DFT results

| formula | functional | remark | reaction energy (each species adsorbed separately) [eV] |
|---|---|---|---|
| CH3CNC* dissociation to CH2CNC* + H* at the (10-15) surface of ruthenium | RPBE//rev-vdW-DF2 | not checked against measurements | 0.09 |